DFT results

| compound | system | functional | remark | core-level Cl 2p3/2 binding energy (from the Fermi level, calibrated to one measured line) [eV] |
|---|---|---|---|---|
| bare (111)-oriented rhodium surface | Cl atom (bonded to Al) of intact adsorbed AlCl3, surface coverage 1.01 nm⁻² | r²SCAN ΔSCF on r²SCAN+rVV10 geometries | its lab check passed, but had no case like this; at best metastable, as a reacted form is lower | 198.12 |
| bare RuAl(110) | Cl atom (bonded to Al, and to Ru of the surface) of intact adsorbed AlMe2Cl, coverage 1.00 per nm² | RPBE ΔSCF on r²SCAN+rVV10 geometries | its lab check passed, but had no case like this; at best metastable, as a reacted form is lower | 198.77 |